Simulation summary

monoclinic C₂HfN₆Zr₇ (space group Pm, no. 6) | LDA (remark: doubtful: it includes the strain energy of another functional's geometry) | E_mix (ref. Hf₄CN₃ and Zr₄CN₃, both R3̄m) 2.873 meV atom⁻¹